DFT results

* As1 P1 S2 Zr2 (No. 44): DFT-r2SCAN maximum ρλ over the transport axes 235 ×10⁻¹⁶ Ω m²
* Ni1 Si1 Zr4 (No. 124): DFT-r2SCAN maximum ρλ over the transport axes 33.3 ×10⁻¹⁶ Ω m²
* Al3 Ni4 Si1 (No. 146): DFT-r2SCAN maximum ρλ over the transport axes 17.7 ×10⁻¹⁶ Ω m²
* Mg2Pt2Ga (C2/c): DFT-r2SCAN maximum ρλ over the transport axes 36.0 ×10⁻¹⁶ Ω m²
* Y2Ge9 (Pmmn): DFT-r2SCAN maximum ρλ over the transport axes 69.6 ×10⁻¹⁶ Ω m²
* Ga1 La1 Pd1 Pt1 (No. 164): DFT-r2SCAN maximum ρλ over the transport axes 21.5 ×10⁻¹⁶ Ω m²
* C2 Sb1 Se1 Zr4 (No. 187): DFT-r2SCAN maximum ρλ over the transport axes 61.2 ×10⁻¹⁶ Ω m²
* B1 Ge2 Ir2 Sr2 (No. 12): DFT-r2SCAN maximum ρλ over the transport axes 78.4 ×10⁻¹⁶ Ω m²
* Ba3 Cu2 Rh4 (No. 12): DFT-r2SCAN maximum ρλ over the transport axes 114 ×10⁻¹⁶ Ω m²
* Hf2 Ni2 P3 (No. 12): DFT-r2SCAN maximum ρλ over the transport axes 27.0 ×10⁻¹⁶ Ω m²
* Mn1 S2 Sn1 (No. 166): DFT-r2SCAN maximum ρλ over the transport axes 19.7 ×10⁻¹⁶ Ω m², spin polarization of the current 11 %
* Mn1 S3 Y1 (No. 62): DFT-r2SCAN maximum ρλ over the transport axes 327 ×10⁻¹⁶ Ω m²
* CuMnS4 (P21/c): DFT-r2SCAN maximum ρλ over the transport axes 26.8 ×10⁻¹⁶ Ω m², spin polarization of the current 78 %
* Al6 Ir1 Rh5 (No. 65): DFT-r2SCAN maximum ρλ over the transport axes 18.8 ×10⁻¹⁶ Ω m²
* Al3 Ge2 Ir1 La3 (No. 189): DFT-r2SCAN maximum ρλ over the transport axes 50.7 ×10⁻¹⁶ Ω m²
* V1 Zn3 Zr4 (No. 123): DFT-r2SCAN maximum ρλ over the transport axes 73.2 ×10⁻¹⁶ Ω m²
* Au1 Ni2 Pt6 (No. 12): DFT-r2SCAN maximum ρλ over the transport axes 52.5 ×10⁻¹⁶ Ω m²
* Au1 Cu3 Sn4 Sr2 (No. 115): DFT-r2SCAN maximum ρλ over the transport axes 21.2 ×10⁻¹⁶ Ω m²
* Pt12 Y3 Zn1 (No. 123): DFT-r2SCAN maximum ρλ over the transport axes 25.1 ×10⁻¹⁶ Ω m²
* NiPt2Cu5 (Pbam): DFT-r2SCAN maximum ρλ over the transport axes 11.5 ×10⁻¹⁶ Ω m², spin polarization of the current 46 %
* Fe2 Ni5 Pt4 (No. 12): DFT-r2SCAN maximum ρλ over the transport axes 14.7 ×10⁻¹⁶ Ω m², spin polarization of the current 67 %
* Ga2 In1 La1 (No. 123): DFT-r2SCAN maximum ρλ over the transport axes 14.6 ×10⁻¹⁶ Ω m²
* C3 Ga3 Nb2 V4 (No. 15): DFT-r2SCAN maximum ρλ over the transport axes 37.0 ×10⁻¹⁶ Ω m²
* Nb6 Ta5 Zr1 (No. 71): DFT-r2SCAN maximum ρλ over the transport axes 7.25 ×10⁻¹⁶ Ω m²
* Au2 Pd2 Zn7 (No. 12): DFT-r2SCAN maximum ρλ over the transport axes 16.6 ×10⁻¹⁶ Ω m²
* Au1 Ba1 Ga11 (No. 12): DFT-r2SCAN maximum ρλ over the transport axes 16.0 ×10⁻¹⁶ Ω m²
* In3 N3 Sc2 Zr4 (No. 15): DFT-r2SCAN maximum ρλ over the transport axes 69.3 ×10⁻¹⁶ Ω m²
* Ni8 Pt1 V2 (No. 12): DFT-r2SCAN maximum ρλ over the transport axes 17.4 ×10⁻¹⁶ Ω m², spin polarization of the current 5 %
* B3 Cr3 Ni1 (No. 63): DFT-r2SCAN maximum ρλ over the transport axes 41.4 ×10⁻¹⁶ Ω m²
* Au1 La1 Pd1 Rh1 (No. 47): DFT-r2SCAN maximum ρλ over the transport axes 19.0 ×10⁻¹⁶ Ω m²
* Al6 Ga12 Mg1 (No. 166): DFT-r2SCAN maximum ρλ over the transport axes 19.0 ×10⁻¹⁶ Ω m²
* Rh1 Sc2 Si2 (No. 12): DFT-r2SCAN maximum ρλ over the transport axes 30.9 ×10⁻¹⁶ Ω m²